Computed values

Within r²SCAN, CrB-type YSi (Cmcm) (-1.5% biaxial strain in the (100) plane) is found to have a unit-cell edge length a of 4.327 Å, a b-axis lattice constant of 10.41 Å, a lattice parameter c of 3.781 Å, a calculated density of 4.565 g cm⁻³, a nearest-neighbor distance averaged over all atoms of 2.708 Å and a shortest Si nearest-neighbour distance of 2.466 Å. In experiments on YSi (Cmcm), a = 4.25, c = 3.83 Å (on the paper's own axes). In experiments on unstrained YSi (Cmcm), the density is 4.53 g/cm³ (X-ray).